formula & system & functional & remark & Zn self-force constant along the softest principal axis [eV/Å²] & intermediate principal value of the onsite force-constant tensor Φ$_{ii}$ of the zinc atom [eV/Å²] & on-site spring constant k$_{max}$ of zinc in the direction of greatest stiffness [eV/Å²] \\
\hline
β-Si$_3$N$_4$ & Zn$_\text{Si}$ center, charge q = 0, 2S = 2 & PBEsol & its small supercell probably lowers the symmetry; the force constants are rough; sensitive to a small gap between the defect's levels & 10.8 & 15.7 & 18.8 \\